crystal  case  method  remark  ionic polarisation (point-charge model, formal valences) [μC cm⁻²]
TiO2:Bi,H (rutile, 1 Bi_Ti + 1 H_i in 8 f.u.)  most stable configuration found, cell and ions fully relaxed, P1 symmetry, ideal rutile axes (a ≤ b)  GGA-PBEsol  not checked against measurements; the cell is polar, so this may be a frozen ferroelectric's response; undoped rutile TiO2 comes out much too soft; includes local shifts around the defects  18.6